Calculated properties

an N vacancy with added F near the interface of SiO2 on GaN(1-100), 0.5 Å into the GaN from interface 1 by TASK (remark: one site in one model; shallow levels aren't counted) => lowest-energy charge state with the Fermi level at the GaN valence band edge 2 e, q (EF at GaN CBM) 0.00 e
an N dangling bond (backed by two Si and one Ga) with added F near the interface of Si3N4 on the polar faces of GaN, 1.1 Å into the amorphous Si3N4 from interface 1, the Ga face, (0001), of GaN against Si3N4 by HSE06 hybrid DFT (remark: one site in one model; shallow levels aren't counted; a lower structure may be missing; the passivant doesn't stay bonded at the defect; the defect moves or rebonds away from this site; a nearby site is lower; a lower state of another sort isn't counted; the carrier is trapped on other atoms nearby) => lowest-energy charge state with the Fermi level at the GaN valence band edge 1 e, q (EF at GaN CBM) -2 e